DFT results

Formula & Symmetry & System & Method & Remark & Result & experiment \\
\hline
ScGa4AlN6 & P3m1 & - & PBEsol & - & hole mass (harmonic mean over directions) 0.657 m_e; shear modulus (Hill average) 85.15 GPa; Young's modulus (Hill average) 220.6 GPa; elastic constant C11 316.6 GPa; elastic constant C12 120.7 GPa & - \\
rhombohedral Sc$_{3}$C$_{2}$ & R$\bar{3}$c, #167 & - & PBEsol & - & lowest optical phonon at the zone centre (negative if imaginary) 45.28 cm⁻¹ & - \\
monoclinic Sc$_{2}$YN$_{3}$ & P2$_{1}$/m, #11 & - & PET-OMAD-S (machine-learned potential) & - & shear modulus (Hill average) 141.2 GPa; Young's modulus (Hill average) 338.2 GPa; Poisson's ratio (Hill average) 0.197; longitudinal speed of sound in a polycrystal 8.645 km/s; transverse speed of sound in a polycrystal 5.308 km/s; elastic Debye temperature 757.8 K & - \\
tetragonal ZrGe$_{5}$Ta$_{2}$C$_{2}$ & I4/mmm, #139 & - & HISS & - & computed band gap 0.0 eV & - \\
rhombohedral InAl$_{3}$N$_{2}$Sb$_{2}$ & R3m, #160 & - & r2SCAN+rVV10 & doubtful: it includes the strain energy of another functional's geometry & formation energy -0.2 eV/atom & - \\
monoclinic NaLaTi$_{2}$O$_{6}$ & C2/m, #12 & - & LDA & - & volume 15 Å³/atom & - \\
Be2SSe & I-42d & - & PET-OMat-S (machine-learned potential) & - & bulk modulus 83 GPa & - \\
orthorhombic SrPdRuGe$_{2}$ & F222, #22 & - & SevenNet-l3i5 (machine-learned potential) & - & volume 20 Å³/atom & - \\
monoclinic KGaSSe & C2/m, #12 & - & r2SCAN+rVV10 & - & volume 26 Å³/atom & - \\
trigonal RbHgInBr$_{6}$ & P312, #149 & - & PBEsol & without LO-TO splitting & highest zone-center phonon 181 cm-1 & - \\
BaIn2P2 & R-3m & - & PBEsol & without LO-TO splitting & highest zone-center phonon 261 cm-1 & - \\
CaLaRuCu & Amm2 & - & vdW-DF3-opt1 & - & volume 22 Å³/atom & - \\
orthorhombic V$_{6}$AlSn & Amm2, #38 & - & HISS & - & density of states within about 0.2 eV of the Fermi level 0.424 states/eV per atom & - \\
trigonal Ga$_{2}$AsSb & P3m1, #156 & external pressure of 2 GPa & WC & - & volume 25 Å³/atom & - \\
monoclinic InGaSe$_{3}$ & Cc, #9 & - & HSEsol & - & volume 27 Å³/atom & - \\
tetragonal VIrRh$_{2}$ & P4/mmm, #123 & - & r2SCAN & - & volume 14 Å³/atom & - \\
sinoite (Si$_{2}$N$_{2}$O) & - & +2.25% shear deformation between [001] and [100] & PBEsol & - & computed band gap 4.9 eV & - \\
tetragonal Ge$_{3}$Si & P$\bar{4}$m2, #115 & external pressure of 6 GPa & LDA & - & hole mass (harmonic mean over directions) 0.113 m_e & - \\
trigonal Hf$_{2}$CN$_{4}$ & P$\bar{3}$m1, #164 & - & HSE06 & - & lattice constant a 3.504 Å; lattice constant c 7.998 Å; density 8.299 g/cm³; mean distance to the nearest neighbour 1.710 Å; shortest distance from C to its first shell of neighbours 1.223 Å; longest distance from C to its first shell of neighbours 1.223 Å & - \\
trigonal Hf$_{2}$Ti$_{4}$CN$_{5}$ & P3m1, #156 & - & HSE06 & - & density of states within about 0.4 eV of the Fermi level 0.291 states/eV per atom & - \\
rhombohedral LaBN$_{2}$ & R$\bar{3}$m, #166 & -2.25% biaxial strain parallel to (10$\bar{1}$0), zero out-of-plane strain & vdW-DF-C09 & - & energy relative to the unstrained cell 14.29 meV/atom; mean in-plane stress, positive in tension -6.362 GPa & - \\
trigonal CsIrSe$_{2}$ & P$\bar{3}$m1, #164 & - & r2SCAN & - & computed band gap 1.3 eV & - \\
rhombohedral Ti$_{2}$AlC & R$\bar{3}$m, #166 & - & HISS & - & computed band gap 0.0 eV & Ti2AlC (MAX phase): band gap 0 eV (metallic, no gap) \\
PtNi2Cu3 & P-6m2 & - & MACE-MPA-0 (machine-learned potential) & - & shear modulus (Hill average) 60.24 GPa; Young's modulus (Hill average) 160.6 GPa; elastic constant C11 275.9 GPa; elastic constant C12 146.8 GPa; elastic constant C13 87.09 GPa; elastic constant C33 256.4 GPa & - \\
Pb2Zn3Se4Te & R3m & - & PBEsol & doubtful: the gap is so narrow that the bands may be crossed or inverted & computed smallest direct gap 0.775 eV & - \\
tetragonal Mg$_{2}$YCu$_{2}$ & I4/mmm, #139 & - & PBEsol & - & lowest optical phonon at the zone centre (negative if imaginary) 114.5 cm⁻¹ & - \\
tetragonal In$_{2}$AsN & P4/mmm, #123 & external pressure of 4 GPa & r2SCAN & - & lowest optical phonon at the zone centre (negative if imaginary) -170.3 cm⁻¹ & - \\
monoclinic Sr$_{2}$Sn$_{4}$Te$_{5}$S & C2/m, #12 & - & DD-RSH-CAM & - & computed band gap 0.8 eV & - \\
monoclinic Mg$_{4}$GeSe$_{3}$S$_{2}$ & Cm, #8 & - & PBEsol & doubtful & mean electronic relative permittivity 10.78; long-wavelength refractive index (mean over directions) 3.284 & - \\
triclinic Ca$_{2}$Br$_{7}$Cl & P1, #1 & - & PET-MAD-S 1.6 (machine-learned potential) & - & shear modulus (Hill average) 8.68 GPa; Young's modulus (Hill average) 22.24 GPa; highest zone-centre vibration of the computed cell 305.8 cm⁻¹; energy of mixing from CaCl4 and CaBr4 in the P-1 structure 26.13 meV/atom; Poisson's ratio (Hill average) 0.281; longitudinal speed of sound in a polycrystal 2.808 km/s & - \\
tetragonal Zn$_{2}$SnGeN$_{4}$ & I$\bar{4}$, #82 & - & HSE06 & - & formation energy -0.1 eV/atom & - \\
trigonal W$_{3}$MoS$_{2}$Se$_{6}$ & P3m1, #156 & +1.5% biaxial strain parallel to (0001), zero out-of-plane strain & LDA & - & computed band gap 0.3 eV & - \\